First-principles data

formula	symmetry	method	result
Al13SbP10S3	P3	r²SCAN+rVV10	calculated band gap 2.02 eV
pyrite-type CdS2	Pa-3	r²SCAN	ΔHf -0.49 eV per atom